compound & symmetry & case & theory & remark & result \\
\hline
alpha-gallium oxide & R$\bar{3}$c, rhombohedral & substitutional P impurity at the O site & HSE06 & - & distance from the P atom to its nearest neighbour, O (charge +3) 1.64 Å; displacement of the P atom from the lattice site (charge +3) 1.32 Å; distance from the P atom to its nearest neighbour, O (charge +1) 1.71 Å; displacement of the P atom from the lattice site (charge +1) 0.87 Å; distance from the P atom to its nearest neighbour, Ga (charge -1) 2.15 Å; displacement of the P atom from the lattice site (charge -1) 0.06 Å \\
ordered Hf$_{0.5}$Zr$_{0.5}$O$_2$ & P2$_1$, monoclinic & substitutional P impurity at the Zr site, ordered alloy & HSE06 & - & distance from the P atom to its nearest neighbour, O (charge +1) 1.56 Å; displacement of the P atom from the lattice site (charge +1) 0.26 Å; distance from the P atom to its nearest neighbour, O (charge -1) 1.64 Å; displacement of the P atom from the lattice site (charge -1) 0.59 Å \\
rhombohedral yttrium oxyfluoride & R$\bar{3}$m, rhombohedral & substitutional P impurity at the F site & DD-RSH-CAM & - & distance from the P atom to its nearest neighbour, O (charge +6) 1.51 Å; displacement of the P atom from the lattice site (charge +6) 1.78 Å; distance from the P atom to its nearest neighbour, O (charge +4) 1.57 Å; displacement of the P atom from the lattice site (charge +4) 0.47 Å; distance from the P atom to its nearest neighbour, O (charge +2) 1.65 Å; displacement of the P atom from the lattice site (charge +2) 0.43 Å \\
hexagonal germanium dioxide & - & substitutional P impurity at the Ge site & DD-RSH-CAM & - & distance from the P atom to its nearest neighbour, O (charge +1) 1.51 Å; displacement of the P atom from the lattice site (charge +1) 0.09 Å; distance from the P atom to its nearest neighbour, O (charge -1) 1.58 Å; displacement of the P atom from the lattice site (charge -1) 0.10 Å \\
ZrO2 & Pca21 & P on Zr's site & DD-RSH-CAM & - & distance from the P atom to its nearest neighbour, O (charge +1) 1.53 Å; displacement of the P atom from the lattice site (charge +1) 0.82 Å; distance from the P atom to its nearest neighbour, O (charge -1) 1.62 Å; displacement of the P atom from the lattice site (charge -1) 0.64 Å \\
Si2ON2 & Cmc21 & interstitial P & DD-RSH-CAM & - & distance from the P atom to its nearest neighbour, O (charge +3) 1.68 Å; distance from the P atom to its nearest neighbour, O (charge +2) 1.72 Å; distance from the P atom to its nearest neighbour, N (charge +1) 1.91 Å; distance from the P atom to its nearest neighbour, O (charge 0) 1.51 Å; distance from the P atom to its nearest neighbour, O (charge -1) 1.55 Å; distance from the P atom to its nearest neighbour, Si (charge -3) 2.28 Å \\
wurtzite zinc oxide & - & substitutional P impurity at the Zn site & r²SCAN & - & distance from the P atom to its nearest neighbour, O (charge +3) 1.56 Å; displacement of the P atom from the lattice site (charge +3) 0.03 Å \\
zircon-type hafnium silicate & - & substitutional P impurity at the Hf site & HSE06 & - & distance from the P atom to its nearest neighbour, O (charge +1) 1.62 Å; displacement of the P atom from the lattice site (charge +1) 0.83 Å; distance from the P atom to its nearest neighbour, O (charge -1) 1.72 Å; displacement of the P atom from the lattice site (charge -1) 0.58 Å; distance from the P atom to its nearest neighbour, O (charge -2) 1.79 Å; displacement of the P atom from the lattice site (charge -2) 0.39 Å \\
tetragonal barium titanate & P4mm, tetragonal & substitutional P impurity at the Ba site & r²SCAN & the perfect host is probably unstable at 0 K & distance from the P atom to its nearest neighbour, O (charge +3) 1.45 Å; displacement of the P atom from the lattice site (charge +3) 1.24 Å; distance from the P atom to its nearest neighbour, O (charge +1) 1.65 Å; displacement of the P atom from the lattice site (charge +1) 1.15 Å \\
wurtzite beryllium oxide & P6$_3$mc, hexagonal & substitutional P impurity at the O site & DD-RSH-CAM & - & distance from the P atom to its nearest neighbour, O (charge +1) 1.85 Å; displacement of the P atom from the lattice site (charge +1) 0.30 Å; distance from the P atom to its nearest neighbour, Be (charge 0) 1.95 Å; displacement of the P atom from the lattice site (charge 0) 0.07 Å; distance from the P atom to its nearest neighbour, Be (charge -1) 1.92 Å; displacement of the P atom from the lattice site (charge -1) 0.00 Å \\
B-tantalum pentoxide & - & substitutional P impurity at the Ta site & DD-RSH-CAM & this charge state isn't settled & distance from the P atom to its nearest neighbour, O (charge -2) 1.58 Å; displacement of the P atom from the lattice site (charge -2) 0.48 Å \\